Relaxed structures from a DFT study of interstitial H in Al4Sb3As (P-43m)

They can include metastable forms and reference structures, such as a clean host or a free molecule. Learned potentials proposed many of the starting structures, and made any amorphous part.

A periodic cell (Al24As6HSb18, net moment 1 μB), relaxed in DD-RSH-CAM with forces of up to 0.13 eV/Å left:
49
Lattice="-6.0351 -6.0351 6.0351 -6.0351 6.0351 6.0351 -6.0351 0 -12.0703" pbc="T T T"
Al -10.619 -1.442 -7.479
Al -7.488 1.45 -7.495
As -6.011 0.047 -6.056
Sb -8.96 -2.926 -6.05
As -12.065 0.001 -6.032
Sb -9.052 3.015 -6.032
H -11.355 -5.263 -5.31
Al -13.509 -1.442 -4.588
Al -7.424 -1.39 -4.587
Al -10.616 1.449 -4.581
Al -4.589 1.484 -4.613
Al -10.355 -4.289 -4.318
Sb -3.071 -0.02 -3.075
Sb -6.045 -3.014 -3.008
Sb -15.08 -0.008 -3
Sb -9.05 0 -3.02
Sb -12.07 3.016 -3.021
Sb -12.079 -2.921 -2.924
Al -4.592 -1.46 -1.456
Al -7.489 1.451 -1.459
Al -10.629 4.599 -1.453
Al -10.608 -1.391 -1.385
Al -13.503 1.447 -1.434
Sb -9.028 -3.004 0.002
As -12.064 0.04 0.047
As -6.041 -0.015 -0.025
Sb -9.069 3.01 -0.014
Al -13.517 -1.436 1.449
Al -4.589 1.411 1.408
Al -7.5 4.56 1.443
Al -7.466 -1.45 1.458
Al -10.611 1.47 1.484
Sb -12.072 -3.012 3.015
Sb -6.029 -3.028 3.032
Sb -9.05 -0.015 3.023
Sb -3.019 -0.006 2.999
Sb -6.052 2.949 2.962
Sb -15.019 0.001 3.089
Al -7.562 -4.607 4.504
Al -4.585 4.487 4.5
Al -10.609 -1.466 4.597
Al -13.468 1.44 4.64
Al -7.487 1.434 4.588
As -6.306 5.739 5.758
Sb -9.036 -3.034 6.041
Sb -9.116 2.95 6.023
As -12.056 -0.041 6.071
Al -10.64 1.406 7.51
Al -7.572 4.486 7.477

A periodic cell (Al24As6HSb18, charge -1), relaxed in DD-RSH-CAM with forces of up to 0.15 eV/Å left:
49
Lattice="-6.0351 -6.0351 6.0351 -6.0351 6.0351 6.0351 -6.0351 0 -12.0703" pbc="T T T"
Al -7.419 1.499 -7.566
Sb -9.038 -2.963 -6.057
As -6.056 0.02 -6.045
Sb -9.005 2.976 -6.039
Al -10.41 -4.917 -4.915
Al -7.501 -1.416 -4.572
Al -10.607 1.449 -4.597
Al -4.609 1.455 -4.589
Al -13.463 -1.499 -4.537
Sb -11.896 -3.142 -3.166
Sb -6.054 -3.003 -3.007
Sb -15.049 0.017 -3.049
Sb -9.074 0.007 -2.98
Sb -3.057 -0.01 -3.036
Sb -12.04 3.047 -3.033
Al -10.692 -1.483 -1.484
Al -13.515 1.491 -1.474
Al -4.612 -1.429 -1.424
Al -7.495 1.472 -1.429
Al -10.615 4.594 -1.414
Al -16.463 -1.128 -1.124
Sb -9.085 -2.985 0.012
H -15.509 -0.004 0.025
As -12.1 0.003 -0.003
As -6.056 0.027 0.035
As -0.262 0.011 0
Sb -9.05 3.026 0.051
Al -13.536 -1.46 1.471
Al -1.547 -1.473 1.491
Al -7.503 -1.438 1.474
Al -10.643 1.441 1.457
Al -4.647 1.514 1.513
Al -7.443 4.542 1.534
Sb -12.059 -3.004 3.04
Sb -6.05 -3.011 3.044
Sb -9.053 0.032 3.048
Sb -3.054 0.037 3.039
Sb -15.067 -0.01 3.076
Sb -5.888 3.162 3.175
Al -7.605 -4.532 4.57
Al -10.636 -1.414 4.618
Al -4.612 -1.409 4.609
Al -13.534 1.478 4.622
Al -7.441 1.52 4.565
Sb -9.096 2.998 6.033
Sb -9.097 -2.973 6.083
As -12.111 0.006 6.071
As -6.068 0.019 6.054
Al -10.642 1.439 7.501
